First-principles data

1. Li3Zn (Fm-3m): MACE-MPA-0 (machine-learned potential) volume 16.7 Å^3/atom